| crystal | symmetry | method | remark | top zone-centre optical mode [1/cm] |
|---|---|---|---|---|
| CuBiO3 | Pnma | MACE-MPA-0 (machine-learned potential) | without LO-TO splitting | 516 |
| Cu5Ge | C2/m, monoclinic | SevenNet-0 (machine-learned potential) | without LO-TO splitting | 209 |
| Fe4Zn3 | I4/mmm, tetragonal | r2SCAN | doubtful; without LO-TO splitting | 276 |
| Pd5Te2 | C2/m, monoclinic | PET-OMat-S (machine-learned potential) | without LO-TO splitting | 180 |